Simulation summary

- cluster of 3 Sb atoms on Cu(100), lowest-energy 2D structure, lying flat: r²SCAN+rVV10 shortest intracluster Sb–Sb distance 2.91 Å, shortest distance to a surface Cu atom 2.56 Å, net Bader charge of the cluster 0.11 e, net spin magnetisation of the cluster by Hirshfeld partitioning 0.0 μB, metal–support adhesion energy of the whole cluster, with the free cluster held in its adsorbed shape (positive if bound) 8.84 eV
- Sb cluster of 4 atoms on β-Si3N4(10-10) carrying 4.5 NH2/nm² and 4.5 NH/nm², lowest-energy 2D structure, lying flat: r²SCAN+rVV10 shortest intracluster Sb–Sb distance 2.73 Å, shortest distance to a surface N atom 2.32 Å, net Bader charge of the cluster -0.10 e, net spin magnetisation of the cluster by Hirshfeld partitioning 0.0 μB, metal–support adhesion energy of the whole cluster, with the free cluster held in its adsorbed shape (positive if bound) 1.54 eV
- a 3-atom Sb cluster on bare InP(110), lowest heaped or upright form: r²SCAN+rVV10 shortest intracluster Sb–Sb distance 2.68 Å, shortest distance to a surface P atom 2.48 Å, net Bader charge of the cluster 0.06 e, net spin magnetisation of the cluster by Hirshfeld partitioning 0.5 μB, metal–support adhesion energy of the whole cluster, with the free cluster held in its adsorbed shape (positive if bound) 3.14 eV